Simulation summary

Calculations on Al(N(CH3)2)(Me-amd) adsorbed on Al-terminated RuAl(100) (Me-amd: N,N'-dimethylacetamidinate) with RPBE//rev-vdW-DF2 (remark: the same calculation in rev-vdW-DF2 missed its lab check) yield a formation energy ΔEf with respect to solid aluminum and gaseous CH₄, NH₃ and H₂ of 6.64 eV.

With RPBE//rev-vdW-DF2, we obtain for CoCl adsorbed on Si-terminated CoSi2(111) precovered with 16.1 Si per nm² (1.12 nm² cell) (remark: the same calculation in rev-vdW-DF2 missed its lab check on clean surfaces) a formation energy, ΔE_form, using solid Co, HCl gas and H₂ gas as references of -0.62 eV and a change in adsorption energy relative to the clean surface (positive = weaker binding) of 0.32 eV.

With r²SCAN+rVV10//rev-vdW-DF2, we obtain for SiBr adsorbate on the silicon-terminated (111) face of TiSi₂ in the C54 structure (remark: the same calculation in rev-vdW-DF2 missed its lab check) a formation energy (gas-phase references: SiH₄, HBr, H₂) of -0.97 eV.

Calculations on IrF adsorbed on Ir(211) with r²SCAN+rVV10//rev-vdW-DF2 (remark: the same calculation in rev-vdW-DF2 missed its lab check) yield a formation energy, ΔE_form, using solid Ir, HF gas and H₂ gas as references of -0.35 eV.

Calculations on B adatom on the Mo(110) surface with an initial O areal density of 8.0 nm⁻² (1.12 nm² cell) with optB88-vdW//rev-vdW-DF2 (remark: the same calculation in rev-vdW-DF2 missed its lab check on clean surfaces) yield an E_form using BH₃ gas and H₂ gas as references of -0.45 eV and a change in adsorption energy relative to the clean surface (positive = weaker binding) of 0.39 eV.

Calculations on an interstitial N2 molecule in amorphous In-Ga-Zn oxide (In:Ga:Zn = 2:3:1) (at a site beside a void where it rests at charge 0 as an N2 molecule, with N bonded to no metal, and N bonded to no metal, Fermi level at the conduction band minimum, against N2 gas) with r2SCAN (remark: a learned potential made the glass; not checked against measurements; without dispersion; one site in one model) yield an E_form, charge state 0 of 0.95 eV.

With r2SCAN, we obtain for a-InGaZnO₄ (cooled at 3 K/ps) with interstitial F (at a site where it rests at charge -1 as a fluoride ion, with F bonded to Zn at 2.01 Å, In at 2.10 Å, Zn at 2.44 Å, Fermi level at the conduction band minimum, against ½F2) (remark: a learned potential made the glass; not checked against measurements; one site in one model) an E_form, charge state -1 of -3.11 eV.

With HSE06 (relaxed in HSE06), we obtain for interstitial O in amorphous In-Ga oxide (In:Ga = 1:2) (at a site where it rests at charge 0 as a peroxide ion, with O bonded to Ga at 1.95 Å, In at 2.25 Å, and O bonded to Ga at 1.97 Å, In at 2.30 Å, Fermi level at the conduction band minimum, against ½O2) (remark: a learned potential made the glass; not checked against measurements, and a related check on crystals missed; one site in one model) an E_form, charge state 0 of 0.97 eV.